First-principles data

| Crystal | Space group | Case | Theory | Remark | Result |
|---|---|---|---|---|---|
| cubic Cs₂AgBiBr₆ | - | - | r²SCAN+D3(BJ) | - | hole mass (harmonic mean over directions) 0.375 m_e |
| CuBC₄N₄ | P4̄3m | - | v2-sregTM | doubtful | hole mass (harmonic mean over directions) 4.699 m_e |
| Cs₂GeCl₂At₂ | I4/mmm | - | SCAN | - | hole mass (harmonic mean over directions) 0.555 m_e |
| SrSnHf2O6 | P4/mmm | - | rev-vdW-DF2 | doubtful | hole mass (harmonic mean over directions) 1.503 m_e |
| Ca₂OF₂ | P3̄m1 | - | HSE06 | doubtful | hole mass (harmonic mean over directions) 2.375 m_e |
| MgMn₂Hg₂Te₅ | Imm2 | on the lattice of MgCd2Hg2Te5 | r²SCAN | - | hole mass (harmonic mean over directions) 0.207 m_e; largest spin moment on one atom 4.449 μB |
| C₆H₇NO₃ | P2₁/m | at 3 GPa | r²SCAN+D3(BJ) | doubtful | hole mass (harmonic mean over directions) 2.023 m_e |
| C₄H₁₂Br₆O₄Ta₂ | P1̄ | at 1.5 GPa | HSE06+D3(BJ) | doubtful | hole mass (harmonic mean over directions) 3.490 m_e |
| Tl₂SnCl₆ | Fm3̄m | +1.5% biaxial strain in the (001) plane | GGA-PBEsol | doubtful | hole mass (harmonic mean over directions) 1.439 m_e |
| MgSn₂O₃ | C2/m | -1% biaxial strain in the (001) plane | r²SCAN+D3(BJ) | - | hole mass (harmonic mean over directions) 0.990 m_e; energy relative to the unstrained cell 2.031 meV/atom; mean in-plane stress, positive in tension -1.705 GPa |
| C₄H₄Cl₂ | P1̄ | - | r²SCAN+D4 | - | hole mass (harmonic mean over directions) 3.457 m_e |
| MgO | Pm3̄m | at 16 GPa | WC | - | hole mass (harmonic mean over directions) 1.080 m_e |
| C₁₀H₂₄P₂O₄ | C2/m | - | mBEEF | doubtful | hole mass (harmonic mean over directions) 2.784 m_e |
| InBiTa₂O₈ | I4̄ | - | GGA-PBEsol | - | hole mass (harmonic mean over directions) 1.638 m_e |
| C₁₂H₃₀I₄N₂ | C2/m | at 6 GPa | PBEsol+D3(BJ) | doubtful | hole mass (harmonic mean over directions) 2.180 m_e |
| SO₃ | P2₁/c | +2% uniaxial strain along [001], other dimensions held | r²SCAN+D3(BJ) | - | hole mass (harmonic mean over directions) 3.851 m_e; energy relative to the unstrained cell -0.246 meV/atom; uniaxial stress, positive in tension 0.454 GPa |
| Ga₂Al₄P₃Sb₃ | P4̄m2 | -3.6% biaxial strain in the (001) plane | rMGGAC | doubtful | hole mass (harmonic mean over directions) 0.274 m_e |
| RbKCl₂F₁₂ | R3̄ | +2% biaxial strain in the (11-20) plane | r²SCAN | doubtful | hole mass (harmonic mean over directions) 6.328 m_e |
| KPbCoH₆ | Cm | - | HSE06 | doubtful | hole mass (harmonic mean over directions) 1.184 m_e |
| Al2Te3 | I41md | - | GGA-PBEsol | - | hole mass (harmonic mean over directions) 0.372 m_e |
| Mg2SnZnO4 | P2/m | at 4 GPa | SCAN | doubtful | hole mass (harmonic mean over directions) 1.029 m_e |
| K₄ThS₄ | C2/m | - | LDA | doubtful | hole mass (harmonic mean over directions) 1.700 m_e |
| Ba3SrNb2O9 | P-3m1 | +4.5% shear strain between [0001] and [11-20] | GGA-PBEsol | doubtful | hole mass (harmonic mean over directions) 1.955 m_e |
| CH₈N₄O₄Te | P1̄ | - | vdW-DF2 | - | hole mass (harmonic mean over directions) 2.775 m_e |